Compound; Space group; Case; Theory; Remark; Result
monoclinic ZrO2; P21/c; interstitial O, charge -1, spin 1/2, about C1 symmetry, nucleus: Zr with 8 O at 2.06 to 2.37 Å, 2.36 Å from the atom with the most spin; HSE; this charge is never the stable one; "⁹¹Zr quadrupole coupling constant CQ -34.0 MHz; asymmetry of the EFG tensor 0.79; atomic spin population (Voronoi partitioning) -0.004 electrons; s-orbital spin population in the atom's PAW sphere -0.001 electrons; d-orbital spin population in the atom's PAW sphere -0.004 electrons"
ordered Hf0.5Zr0.5O2; Pc; O-site vacancy, polar orthorhombic phase, Hf and Zr in alternate (001) planes, charge +1, spin 1/2, on the O site with 1 Hf and 2 Zr at a mean 2.11 Å, about C1 symmetry, nucleus: Zr with 6 O at 2.01 to 2.25 Å, 3.94 Å from the atom with the most spin; r2SCAN on HSE06 geometries; -; "⁹¹Zr quadrupole coupling constant CQ -40.7 MHz; atomic spin population (Voronoi partitioning) 0.149 electrons"